Simulation summary

Q: What does PBE0-D3(BJ) give for the gas-phase reaction Sn(Me-amd)2 → Sn(Me-amd) + Me-amd (Me-amd: N,N'-dimethylacetamidinato)?
A: The shortest Sn-N distance to the leaving ligand in the reactant is 2.186 Å, the max. Sn-N bond length, leaving ligand in reactant is 2.365 Å, the total Wiberg-Mayer bond order to the leaving ligand is 0.95, the q_Bader(LG), reactant (LG = leaving group) is -0.61 e and the electronic bond dissociation energy without fragment relaxation is 334 kJ/mol.